crystal & space group & functional & remark & mixing energy relative to Ba3TiO5 and Ba3HfO5 in the I4/mcm structure [meV atom⁻¹] \\
\hline
Ba6HfTiO10 & #121 & PBE0 & doubtful: it includes the strain energy of another functional's geometry & 4.693 \\